Computed values

formula & space group & system & functional & remark & result \\
\hline
BaLa$_4$Ag$_5$ & No. 123 & - & anisotropic Eliashberg theory in r2SCAN & - & anisotropic Eliashberg T$_c$ (r2SCAN, with any spin-orbit correction) 1.3 K \\
Rb$_2$Nb$_3$Cl$_9$ & No. 12 & - & AMSET (on r2SCAN's bands) & - & electron drift mobility in the photodiode 0.1 cm2/V·s; μ$_p$ in the photodiode 0.2 cm2/V·s \\
LaBiO2I2 & P4mm & (103) surface & r2SCAN+D4 & - & surface formation energy 0.47 J m⁻² \\
Dy$_2$Sc & No. 194 & - & optB86b-vdW & - & ΔE$_f$ 0.02 eV per atom \\
BaBi2O4 & C2/m & - & HSE06+D3 & with a line 83% as strong at 685 cm⁻¹ & wavenumber of the most intense Raman band calculated with HSE06 149 1/cm \\
Mg$_2$VO$_3$ & No. 71 & - & HSE06, on the structure from r2SCAN+U, of the electrons alone, at long wavelengths & - & birefringence Δn 0.100; n 1.919 \\
Nb5Rh & Cmmm & - & DFT (r2SCAN) & - & net magnetization 0.00 Bohr magnetons per atom \\
Ga4SnSb2Te & I-42m & - & r2SCAN+rVV10 & - & ΔE$_f$ -0.19 eV per atom \\
ScSe$_3$ & No. 63 & - & optB86b-vdW & - & ΔE$_f$ -1.07 eV per atom \\
In$_5$Se$_8$ & No. 111 & - & r2SCAN+rVV10 & - & mean atomic volume 29.5 Å3/atom \\
TiNb$_2$O$_6$ & No. 102 & - & DFT (r2SCAN) & - & ΔE$_f$ -2.96 eV per atom \\
Ba$_2$ZnAs$_2$ & No. 72 & - & DFT (r2SCAN) & - & computed Kane energy at the minimum direct band gap 0.98 eV \\
Mn$_4$Fe$_3$Al & No. 71 & (010) face & DFT (r2SCAN) & - & work function φ 4.54 eV \\
TeSe$_3$O & No. 1 & - & r2SCAN+rVV10 & - & density 4.94 g/cc; ΔE vs. competing phases 111 meV atom⁻¹; cohesive energy E$_c$ 2.92 eV per atom \\
Al$_8$BiAs$_7$ & No. 216 & - & DFT (r2SCAN) & - & mean atomic volume 23.9 Å3/atom \\
Ba3ZnO4 & R-3c & - & r2SCAN+rVV10 & - & shear modulus μ 36 GPa; modulus of elasticity in tension 94 GPa \\
Th$_5$Ge$_4$Se & No. 71 & (105) face & DFT (r2SCAN) & - & surface formation energy 0.91 J m⁻² \\
Ge$_4$Se$_3$S & No. 31 & - & hybrid DFT (HSE06) & - & net magnetization 0.00 Bohr magnetons per atom \\
LaMg$_4$Ni & No. 51 & - & DFT (r2SCAN) & - & mean atomic volume 22.8 Å3/atom \\
Sr$_2$PtCu & No. 160 & - & the Boltzmann equation for a metal (on r2SCAN's electron-phonon coupling, with PBEsol's spin-orbit correction) & - & electron MFP at 300 K (r²SCAN, incl. SOC correction if any) 13.0 nm; phonon-limited electrical resistivity at 300 K 15.13 μΩ·cm; electrical resistivity of a square nanowire 8 nm wide at 300 K (r2SCAN, with any SOC correction) 29.2 μΩ·cm; electron transport relaxation time τ$_{tr}$ at 300 K (Drude model, r2SCAN, incl. any SOC correction) 20.4 fs; maximum-to-minimum directional resistivity ratio from r2SCAN with any spin-orbit coupling correction 1.27; lowest principal value of ρ$_e$-ph at 300 K from r2SCAN with any correction for spin-orbit interaction 14.06 μΩ·cm \\
Ni$_3$RhGa$_4$ & No. 123 & (110) face, no spin & DFT-PBEsol & - & surface formation energy 1.29 J m⁻² \\
Cu$_2$ZnSiTe$_4$ & No. 82 & temperature: 600, bands: hse06, carriers: electrons, doping: 19 & strained cells' levels (r2SCAN, without spin-orbit coupling) & - & electron DP constant 4.0 eV \\
Sc$_4$C$_3$ & No. 220 & - & DFT (r2SCAN) & - & mean atomic volume 13.3 Å3/atom \\
BaTbCuO2(BO3) & P4bm & - & Boltzmann equation in r2SCAN+U & - & proportion of κ$_{lat}$ due to intermode phonon tunnelling at 300 K (Boltzmann transport, r²SCAN+U) 11.19 %; mean fractional linewidth ⟨Γ/ω⟩ at T = 300 K from the r2SCAN+U phonon Boltzmann equation 3.14 % \\
Cu$_2$ZnMnTe$_4$ & No. 121 & (001) face & DFT (r2SCAN) & - & surface formation energy 0.30 J m⁻² \\
Ba$_2$Mg$_3$Si$_4$ & No. 12 & - & DFT (r2SCAN) & - & density 3.50 g/cc; ΔE vs. competing phases -3 meV atom⁻¹; cohesive energy E$_c$ 3.51 eV per atom; DOS at E$_F$ 0.17 per eV per atom \\
LiNi$_2$Si & No. 225 & - & DFT (r2SCAN) & - & ΔE$_f$ -0.48 eV per atom \\
Ca$_3$Ta$_2$O$_8$ & No. 88 & - & hybrid DFT (HSE06) & - & computed minimum vertical gap between the valence and conduction bands 5.89 eV; density 5.91 g/cc; ΔE vs. competing phases 19 meV atom⁻¹ \\
InGa$_3$Se$_4$ & No. 186 & - & hybrid DFT (HSE06) & - & computed minimum vertical gap between the valence and conduction bands 1.68 eV \\
YScSe$_3$ & No. 63 & - & DFT (r2SCAN) & - & electronic dielectric permittivity ε$_{el}$ (r2SCAN meta-GGA) 8.95 \\
Ga$_4$GeSb$_2$Te & No. 82 & temperature: 300 & r2SCAN+rVV10 & - & lattice contribution to the c-axis thermal conductivity at 300 K from Boltzmann transport theory at the r2SCAN level 12.01 W m⁻¹ K⁻¹ \\
SrTa$_4$O$_{11}$ & No. 182 & - & DFT (r2SCAN) & - & ΔE$_f$ -3.22 eV per atom \\